Calculated properties

LDA gives a thin film exposing the (001) face of Tl2ZrBr6 (thickness: approx. 12 Å, indexing: ordered cell) an E_vac − E_VBM of 6.49 eV. HSE06 gives Sc3RhCo2 (No. 123) (remark: doubtful: it includes the strain energy of another functional's geometry) a formation enthalpy of -0.71 eV per atom. r2SCAN+rVV10 predicts that a free-standing 2D crystal of CdI2-type silicon(IV) sulfide (1L) has a hole effective mass (harmonic mean over directions) of 0.329 m0. r2SCAN gives a neutral vacant phosphorus site (next to 1 Co, 2 Fe and 1 P) in FeCoP4 (No. 10) (24-atom host supercell) a density of states within about 0.4 eV of the Fermi energy of 0.244 states/eV per atom, a DOS spin polarization near E_F of 12.99 %, a M_tot per cell of 2.652 μB and a maximum atom-resolved spin moment of 0.935 μB. r2SCAN gives bismuth incorporated on the magnesium sublattice in Cs3MgH5 (No. 140) (on 1 of 4 sublattice sites) (remark: doubtful) a theoretical largest energy gap near the Fermi level of 1.062 eV. HSE06 gives ordered HgSe0.5Te0.5 (No. 115) a theoretical highest occupied to lowest unoccupied eigenvalue gap of 0.000 eV. B3PW91 predicts that neutral antisite chlorine on the bromine sublattice in WCl3Br (No. 71) (30-atom host supercell) (remark: doubtful) has a theoretical largest energy gap near the Fermi level of 1.480 eV. r2SCAN predicts that a neutral vacant aluminum site (next to 1 As and 3 P) in In2Al2P3As (No. 156) (32-atom host supercell) (remark: doubtful: the moment doesn't fit the electron count, so bands are partly filled on this k-mesh) has a M_tot per cell of 1.556 μB and a maximum atom-resolved spin moment of 0.296 μB. MACE-MPA-0 (machine-learned potential) predicts that CsRbO2Cl (No. 8) (remark: without LO-TO splitting) has a maximum zone-center phonon frequency (no LO-TO splitting) of 1121 cm-1. PBEsol predicts that the (11-20) surface of Co3Pt3Ni (No. 160) (film thickness 4.0 Å) has a mean NN distance of 2.409 Å, a film thickness measured between the outermost atomic centers of 2.672 Å and a minimum atomic pair distance r_min of 2.171 Å. r2SCAN gives strontium incorporated on the barium sublattice in BaTeS3 (No. 62) (on 1 of 8 sublattice sites) a substitution energy of 0.51 eV. PBEsol+DMFT gives the (11-20) surface of PtFeO2 (R-3m) (4.2 Å film) a theoretical bandgap energy of 0.00 eV. vdW-DF-C09 gives the (110) surface of Pd2Au3CuSn6 (No. 12) (film thickness 12.3 Å) a vacuum work function of 4.36 eV. HSEsol predicts that the (110) surface of Ba2MgBi2 (No. 36) (film thickness 14.4 Å) has a conduction band minimum below the vacuum level of 2.12 eV. r2SCAN predicts that the (110) surface of GdNbO4 (C2/c) (9.6 Å film) has a net magnetization of 1.17 μ_B/atom. r2SCAN+rVV10 gives niobium incorporated on the indium sublattice (site 1 of 2) in In3Te4 (No. 166) (on 1 of 12 sublattice sites) a unit cell dimension a of 4.284 Å, a cell parameter along the c axis of 40.90 Å, a ⟨d_NN⟩ (dopant site, 6-fold coordination) of 2.837 Å and a relative change in volume per atom of 0.126 %. PBEsol predicts that mercury incorporated on the gold sublattice (site 4 of 7) in Au13Cu3 (No. 38) (on 1 of 26 sublattice sites) has a density of states within about 0.4 eV of the Fermi energy of 0.282 states/eV per atom. r2SCAN gives the (10-10) surface of InGeO3 (P-31m) (13.9 Å film) a theoretical lowest direct band-gap energy E_dir of 1.700 eV. HSE06 gives the (110) surface of Hf2Nb2Zn (I4/mmm) (4.7 Å film) (remark: doubtful: it includes the strain energy of another functional's geometry) a surface energy γ of 1.99 J m-2. HSE06 predicts that the (11-20) surface of ordered In0.5Ga0.5O (No. 166) (film thickness 6.0 Å) has a theoretical bandgap energy of 0.16 eV. HSE06 predicts that aluminum incorporated on the copper sublattice in CuNi2TeO6 (No. 146) (on 1 of 4 sublattice sites) has a M_tot per cell of 2.002 μB and a maximum atom-resolved spin moment of 1.708 μB. PBEsol gives O substituting for N in Y5N (R-3m) (1 in 4) a substitution energy of -2.31 eV. r2SCAN gives the (110) surface of TiNi2Al (No. 225) (film thickness 4.1 Å) a surface energy γ of 2.01 J m-2. r2SCAN predicts that lithium incorporated on the copper sublattice in a sheet of copper metagermanate (on 1 of 6 sublattice sites) has a theoretical largest energy gap near the Fermi level of 0.827 eV and a theoretical highest occupied to lowest unoccupied eigenvalue gap of 0.119 eV. SevenNet-0 (machine-learned potential) gives Ti8FeCoRh2 (I4/mmm) a G_Hill of 34.92 GPa, a polycrystalline Young's modulus (Hill) of 98.02 GPa, a maximum zone-centre phonon frequency ω_max of the modelled cell of 235.7 cm-1, a mixing enthalpy with respect to P4/mmm Ti4CoRh and P4/mmm Ti4FeRh of 2.264 meV atom⁻¹, a Poisson's ratio (Hill) of 0.403 and a longitudinal sound velocity v_l (polycrystalline) of 5.766 km/s. optB86b-vdW gives RuNiCu (Imm2) a density of states within about 0.2 eV of the Fermi energy of 1.483 states/eV per atom and a mean Fermi velocity ⟨v_F⟩ of 2.064 10⁵ m/s. SevenNet-l3i5 (machine-learned potential) gives CrPdAu2 (No. 123) (remark: doubtful: it relaxed to a cell whose proportions differ from the given one's by over 8%) a G_Hill of 36.97 GPa, a polycrystalline Young's modulus (Hill) of 101.8 GPa, an elastic stiffness c11 of 176.8 GPa, an elastic stiffness c12 of 102.7 GPa, an elastic stiffness c13 of 131.6 GPa and an elastic stiffness c33 of 158.8 GPa. PBEsol gives LaPdAgSn2 (P4/nmm) a frequency of the lowest Γ-point optical mode (negative values denote imaginary frequencies) of 35.11 cm-1. r2SCAN+SOC predicts that antimony incorporated on the germanium sublattice (next to 1 Ge and 3 Si) in ordered Ge1.5Si3.5C (No. 156) (on 1 of 12 sublattice sites) has a density of states within about 0.4 eV of the Fermi energy of 0.119 states/eV per atom. PBEsol gives the (10-11) surface of Ni4Zn (No. 166) (film thickness 4.3 Å) a theoretical bandgap energy of 0.00 eV. SCAN+rVV10 gives Zr2Pd3NiAl2 (P3m1) a density of states within about 0.4 eV of the Fermi energy of 0.527 states/eV per atom. PET-OMat-S (machine-learned potential) gives copper incorporated on the cobalt sublattice in YTi2Co2 (No. 139) (on 1 of 10 sublattice sites) a substitution energy of 0.76 eV.